Computed values

Crystal  Symmetry  System  Functional  Remark  Surface energy [J/m²]  measured
simple cubic germanium  -  (001)-oriented surface, film thickness 8.1 Å  LDA  -  0.64  Ge (Fd-3m): surface energy = 1.06 J/m² ({111} implied)
β-germanium nitride  P6<sub>3</sub>/m  (0001)-oriented surface, film thickness 4.6 Å  PBEsol+D3  doubtful: it includes the strain energy of another functional's geometry  2.38  -
cadmoselite (cadmium selenide)  -  (10-10)-oriented surface, film thickness 3.7 Å  PET-MAD-S 1.6 (machine-learned potential)  -  0.29  -
CNTi<sub>2</sub>  Pmmn  (001)-oriented surface, film thickness 6.0 Å  PBEsol  -  4.06  -